DFT results

Task: estimate the DFT-r2SCAN result for an O atom (neighbours Ga at 1.87 Å (which has 4 O), Zn at 1.97 Å (4 O), Zn at 2.04 Å (4 O), Zn at 2.16 Å (3 O); 2.62 Å from the defect) at an O vacancy holding two H (charge 0; as two H on metals; the missing O was bonded to 3 In and 1 Zn; nearest metals In at 1.8 Å, Zn at 2.0 Å, In at 2.2 Å, In at 2.6 Å and Ga at 3.5 Å) in InGaZnO4 with an amorphous structure (remark: not checked against measurements; a learned potential made the glass; includes a lasting rearrangement of the glass; with the core hole its sign may differ).
Answer: O 1s binding energy shift without final-state effects, relative to the O average in the defect-free film 0.63 eV and initial-state contribution to the O 1s binding energy shift, referenced to the same atom with no defect present -0.37 eV